Compound, Space group, Case, measured, Functional, Remark, Result
beta1-AlCu₃, -, -, -, LAK, not checked against measurements; the lattice has imaginary phonons at 295 K in one or more functionals, "S_F, summed over both spins 42.5 Å⁻²; mean Fermi velocity v_F 12.4 ×10⁵ m/s; g(E_F), electronic density of states per atom at the Fermi level 0.257 states/(eV atom)"
methyl-terminated OSG (SiCOH) with Me/Si ≈ 0.67 (Si₂₇C₁₈O₄₅H₅₄ cell), -, "one NO molecule, diffusion bottleneck in a single cell, its center 1.68 Å from the closest atom of the guest-free glass, closest contact d(N–H) = 2.51 Å", -, r2SCAN+rVV10, "the glass is a bond-switching model; the search can miss sites where the gas takes an electron or reacts; one of the path's saddles is unconfirmed, so the barrier may be too low; the top is approximate, as no saddle converged", "length of the jump through the saddle point 3.9 Å; max. net displacement of a matrix atom in the diffusion jump 1.9 Å; single-hop migration barrier from the shallower site (coarser settings) 0.06 eV; barrier height of that single hop above the lower of its two minima, at coarser numerical settings 0.22 eV"
alpha-cristobalite SiO₂ (101) surface carrying 4.9 × 10¹⁴ NH₂/cm², -, "band of the antisymmetric N-H stretch of hydrogen-bonded NH2 bonded to Si (one mode per cell) at the reacting site after the step N-H* + Hf(NEtMe)4 → N-Hf(NEtMe)3* + HNEtMe, in-plane cell area of 1.6 nm²", -, rev-vdW-DF2, not checked against measurements; one of several forms of this termination; the product may have lower forms, infrared intensity per cell for polarization perpendicular to the surface 45 km/mol
monoclinic HfO2, P21/c, "C on O's site, on the O site with 3 Hf neighbours at a mean 2.08 Å, net spin 0 μB at charge +4 and 1 μB at charge +3, in a metastable form at charge +3", -, HISS, "it has rearranged away from the named sites; such barriers missed their lab check, and real ones can be far lower", Marcus barrier for electron capture in charge state +4 0.45 eV
electron-attachment-induced cleavage of vapor-phase Co(O)H into neutral CoH and the atomic oxygen anion, -, -, -, PBE0-D3(BJ)//ωB97X-D3(BJ), not checked against measurements, thermodynamic threshold (T = 0 K) 2.50 eV
Ru, P6₃/mmc, "(6-1-50) surface plane, vicinal, unreconstructed, terrace plane: (10-10), terrace termination: short d_12, edge termination: lowest PBEsol energy, min. CN: 7 (Ru)", "Ru (hcp, P63/mmc): work function = 4.52 eV (photoelectric)", r2SCAN+rVV10 on rescaled PBEsol geometries, "not checked against measurements; run without spin, though a magnetic state lies lower", workfunction 4.72 eV
C2/m β-Ga₂O₃ with 4.17% Mo-for-Ga substitution (1.6×10²¹ dopants per cm³), -, "neutral dopants periodically arranged on sites with 6-fold oxygen coordination, undoped lattice constants from r2SCAN, SOC omitted", -, LAK on r2SCAN geometries, not checked against measurements, mean energy of the majority-spin Mo d level in the conduction band (above the valence band edge) 6.83 eV; bottom of the majority-spin Mo d level in the conduction band (above the valence band edge) 6.48 eV; top of the majority-spin Mo d level in the conduction band (above the valence band edge) 7.50 eV; filling of the majority-spin Mo d level in the conduction band 0.0 %; share on Mo of the majority-spin Mo d level in the conduction band 36 %
isolated system of one neutral strontium atom and one neutral hafnium atom, -, "lowest electronic state found, classical scattering, repulsive part of the potential, vs. center-of-mass energy", -, scalar-relativistic PBE0, not checked against measurements, diffusion cross-section Q⁽¹⁾ at E = 100 eV 5.10 Å²; diffusion cross-section Q⁽¹⁾ at E = 300 eV 3.23 Å²; diffusion cross-section Q⁽¹⁾ at E = 1000 eV 1.81 Å²; diffusion cross-section Q⁽¹⁾ at E = 3000 eV 1.01 Å²
amorphous In-Ga-Zn oxide (In:Ga:Zn = 2:1:1), -, "O atom (bonded to 2 In and 1 Ga; to 3 In and 1 Ga without the defect; 2.69 Å from the defect) at an O vacancy (charge +2; the missing O was bonded to 2 In and 2 Ga; nearest metals In at 2.2 Å, In at 2.5 Å, Ga at 2.5 Å, Ga at 2.6 Å and In at 3.0 Å)", -, r2SCAN, such values missed their lab check; a learned potential made the glass; includes a lasting rearrangement of the glass, electric quadrupole coupling constant C_Q of the O-17 nucleus 3.41 MHz; electric field gradient asymmetry parameter 0.55
reaction SiH2SiH2* → 2 SiH2* on Mo/Si-terminated tetragonal MoSi2(110), -, -, -, RPBE//rev-vdW-DF2, not checked against measurements, "reaction energy E_rxn, non-interacting separate adsorbates -0.21 eV"
aqueous [Mg(C2H3O2)(H2O)5]⁺, -, "octahedral, singlet, ligand bound by 1 carboxyl O; ligand, in any protonation state: acetate", -, ωB97M-V/SMD//B3LYP-D4 with 12 explicit outer waters, -, total IAO charge on the outer water molecules 0.32 e
SiH3 adsorbed on bare TiN(100), -, "coverage 0.86 per nm², intact", -, rev-vdW-DF2, the program warned about an electronic state, shortest Si-Ti bond length between adsorbate and surface 2.65 Å